DFT results

r2SCAN predicts that a free-standing (100) nanofilm (thickness 0.63 nm) of Cu$_{3}$Al (space group Pmmn) (a shorter than b, 3 atomic layers, 300 K, current along [010]) (remark: not checked against measurements) has a ballistic Landauer conductance per width of 9.19 G₀/nm, an area-normalized ballistic conductance of 1.13 ×10¹⁵ S/m², a (G$_{bal}$/A)/(G$_{bal}$/A)_bulk of 1.20 and a conductivity relative to bulk at the same constant relaxation time of 1.20.

r2SCAN on r2SCAN+rVV10 geometries gives the reaction Si-O + H2 → Si-H + H-O of one molecule with one Si-O bond in La$_{2}$Si$_{2}$O$_{7}$ glass (one representative site: d(Si–O) = 1.61 Å, attacked Si neighbors 4 O, leaving O neighbors 1 Si + 2 La, ∠Si–O–X = 100°, 143° from this bond) (remark: the same calculation in r2SCAN+rVV10 missed its lab check on reaction energies; a learned potential made the glass; other bonds change too; the search is unsure in glasses with a metal; the attacked bond doesn't fully break) a Δ$_{r}$E relative to the infinitely separated molecule and glass, negative if exoergic of 1.23 eV.

optB88-vdW//rev-vdW-DF2 gives CHCC adsorbed on Hf/N-terminated HfN(100) (remark: the same calculation in rev-vdW-DF2 missed its lab check) an E$_{f}$ (vs. CH$_{4}$(g), H$_{2}$(g)) of 4.33 eV.

PBEsol predicts that the band of the Si-H stretch of SiH bonded to two Si and Sn (one mode per cell) at the reacting site before the step H* + H* → H2(g) (at the two atoms of one dimer (Si-H and Sn-H)) on slab of Si(001) with an otherwise unterminated 2×1 surface (computational cell 2.4 nm² in area) has a harmonic vibrational frequency of 2095 cm-1.